Calculated properties

r2SCAN gives Al$_5$InN$_2$P$_4$ (space group Pm) a ρ of 3.173 g/cc, a mean distance to the closest neighbouring atom of 2.115 Å, an a of 6.351 Å, a cell length b of 3.674 Å, a cell length c of 9.007 Å and a lattice angle β of the conventional cell of 90.14 °.
PBE+D3(BJ) predicts that the (10-10) surface of wurtzite CdTe (space group P63mc) (4.0 Å film) (remark: doubtful: it includes the strain energy of another functional's geometry) has a surface formation energy of 0.32 J/m^2.
r²SCAN+rVV10 gives I substituting for Br in RuBr3 (space group P63/mcm) (1 in 18) (remark: doubtful: it includes the strain energy of another functional's geometry) a substitution energy E$_{sub}$ of 0.30 eV.
LDA predicts that the (110) surface of Sc3In2N5 (space group I4/mmm) (4.5 Å film) (remark: doubtful: it includes the strain energy of another functional's geometry) has a surface formation energy of 1.24 J/m^2.
PBEsol predicts that the (101) surface of Zr2Ga (space group I4/mcm) (6.3 Å film) has a mean distance to the closest neighbouring atom of 2.750 Å, a geometric slab thickness excluding atomic radii of 4.532 Å and a shortest interatomic distance of 2.687 Å.
PBEsol gives MnCo$_3$PtNi$_3$ (space group P$\bar{4}$m2) (remark: doubtful) a total magnetic moment per atom of 1.22 μB per atom.
PBE gives the (11-20) surface of BaSi2 (space group P6/mmm) (6.1 Å film) (remark: doubtful: it includes the strain energy of another functional's geometry) a surface formation energy of 0.37 J/m^2.
r²SCAN+D3(BJ) gives a 2D slab of 3R-Nb$_2$CS$_2$ (1 layer) a cleaving energy of 0.50 J/m^2.
PBEsol gives a MnFe$_2$Ni$_3$(001) slab (space group P2/m) (6.1 Å film) a DOS within ~0.2 eV of E$_F$ of 1.152 states/eV per atom, a spin polarisation near the Fermi level of -34.42 % and a largest local magnetic moment (spin contribution) of 2.845 μB.
PBE gives CaZrBi$_2$ (space group R$\bar{3}$m) a volume per atom of 30.2 Å³ per atom.
SevenNet-l3i5 (machine-learned potential) gives Na$_4$SiGeS$_4$O$_2$ (space group Cm) a polycrystalline shear modulus in the Voigt-Reuss-Hill approximation of 13.62 GPa, a Hill-averaged Young's modulus of 35.31 GPa, a largest normal-mode wavenumber at the simulation cell's Brillouin-zone center of 752.9 1/cm, a formation energy referenced to the Cm phases of Na$_4$SiGeO$_6$ and Na$_4$SiGeS$_6$ of -30.38 meV atom⁻¹, a Voigt-Reuss-Hill Poisson ratio ν$_{VRH}$ of 0.297 and a polycrystalline longitudinal elastic wave velocity v$_l$ of 4.528 km s⁻¹.
PBE predicts that Al$_3$Sc$_4$N$_7$ (space group C2/m) has a volume per atom of 10.3 Å³ per atom.
PBEsol predicts that AlBNP (space group Cm) has a volume per atom of 11.8 Å³ per atom.
PBE predicts that a neutral boron interstitial in Pd (palladium) (27-atom cell) has a largest displacement magnitude among host-lattice atoms of 0.075 Å.
PBEsol predicts that the (100) surface of Zr2N (space group P42/mnm) (13.4 Å film) has a surface formation energy of 2.64 J/m^2.
PBEsol gives neutral antisite sulfur on the carbon sublattice in Ga$_2$CS (space group R3m) (28-atom cell) an average outward relaxation of the first-neighbor shell around the defect of 0.356 Å and a largest displacement magnitude among host-lattice atoms of 0.398 Å.